Simulation summary

Bi6O8S (R-3) / r2SCAN (remark: with spin-orbit coupling) / signed distance to the hull of all other phases (positive above): 37 meV per atom
Hf2SiAsTe2 (P-4m2) / r2SCAN+rVV10 (remark: with spin-orbit coupling) / signed distance to the hull of all other phases (positive above): 43 meV per atom
B2 YAu (Pm-3m) / r2SCAN (remark: with spin-orbit coupling) / signed distance to the hull of all other phases (positive above): 54 meV per atom
ZnAlBiTe (R3m) / r2SCAN+rVV10 (remark: with spin-orbit coupling) / signed distance to the hull of all other phases (positive above): 48 meV per atom
Sr2AuSb (Fm-3m) / r2SCAN (remark: with spin-orbit coupling) / signed distance to the hull of all other phases (positive above): 33 meV per atom
La2Pt2Bi (P4/mbm) / r2SCAN (remark: with spin-orbit coupling) / signed distance to the hull of all other phases (positive above): 54 meV per atom
1T-TaTe2 (P-3m1) / rev-vdW-DF2 (remark: with spin-orbit coupling) / signed distance to the hull of all other phases (positive above): 54 meV per atom
Gd16Bi15SbO48 (R3) / r2SCAN (remark: with spin-orbit coupling) / signed distance to the hull of all other phases (positive above): 109 meV per atom
TlCuTe (P-6m2) / r2SCAN+rVV10 (remark: with spin-orbit coupling) / signed distance to the hull of all other phases (positive above): 57 meV per atom
Ti2Ta2NbC5 (R3m) / r2SCAN (remark: with spin-orbit coupling) / signed distance to the hull of all other phases (positive above): 41 meV per atom
Ba3PbTe4 (Pmmm) / r2SCAN+rVV10 (remark: with spin-orbit coupling) / signed distance to the hull of all other phases (positive above): 31 meV per atom
BiZr15O32 (P1) / PBE0 (remark: with spin-orbit coupling) / signed distance to the hull of all other phases (positive above): 26 meV per atom